Simulation summary

CoNi2B2 (No. 12) by DFT-r2SCAN → net moment 0.00 μB per atom
CaSc2ZnN (No. 123) by DFT-r2SCAN → net moment 0.08 μB per atom